DFT results

| crystal | system | method | remark | I_IR per cell (E ⊥ surface) [km/mol] |
|---|---|---|---|---|
| α-cristobalite SiO2(101) slab bearing 4.9 single silanols (≡Si-OH) per square nanometer of surface | band of the C-C stretch of CH2 bonded to two C (mixed with the bend of CH bonded to two C and Ir; rock of CH2 bonded to two C; the 3rd highest in wavenumber of 4 such; one mode per cell) at the reacting site after the step O-H* + Ir(EtCp)(cod) → O-Ir(cod)* + EtCpH (cod = 1,5-cyclooctadiene), simulation cell of 1.6 nm² | rev-vdW-DF2 | not checked against measurements; the product may have lower forms | 1.3 |